{"compound": "pristine (110) facet of Ta", "system": "ordered monolayer of the alkyne C10H18 (R-C≡CH → RCC* + ½ H2, R = octyl), 3.72 molecules per nm², 2 per cell", "method": "rev-vdW-DF2", "number of gauche bonds in the tails [per cell]": 0, "mean number of bonds to the surface [per molecule]": 6, "mean bond length from the molecule's C to the surface's Ta [Å]": 2.23}
{"compound": "a Si dangling bond (backed by three O) near the interface of SiO2 on Si(110)", "system": "4.3 Å into the amorphous SiO2 from interface 2, total charge 0, reaction: Si-H + HCl → Si-Cl + H2", "method": "HSE06 + transition-state theory with a kT/h prefactor", "remark": "one path at one site in one model; not checked against measurements", "log10 of the zero-point-corrected reverse rate per second (at 125 °C)": -19.7, "log10 of the zero-point-corrected reverse rate per second (at 400 °C)": -6.2}